DFT results

We ran HSE03 on a neutral vacant titanium site (Vac_Ti) (14-fold site) in Ti₄GaC₂ in Cmcm (42-atom cell) and found that its density of states within about 0.4 eV of the Fermi level is 0.418 states/eV per atom.
When antimony replacing ruthenium (Sb_Ru) (site 2 of 2) in six-layer hexagonal BaRuO₃ (1 in 6) is calculated with r²SCAN, the density of states within about 0.4 eV of the Fermi level is 0.595 states/eV per atom.